First-principles data

Compound  System  Theory  Remark  O 1s binding energy shift in the initial-state approximation, relative to the O mean in the pristine film [eV]  Defect-induced initial-state shift in the O 1s binding energy of the same atom [eV]
low-density a-InGaZnO₄ model with ρ = 5.24 g·cm⁻³  O atom (bonded to 2 In and 1 Ga; 2.98 Å from the defect) at an O vacancy holding one H (charge +1; as H on metal; the missing O was bonded to 2 In and 2 Zn; nearest metals In at 2.2 Å, Zn at 2.3 Å, Zn at 3.2 Å, In at 3.3 Å and Ga at 3.5 Å)  r2SCAN  not checked against measurements; a learned potential made the glass; includes a lasting rearrangement of the glass; without the cell's charged background, about 0.2 eV higher per unit of positive charge; with the core hole its sign may differ  0.21  -0.06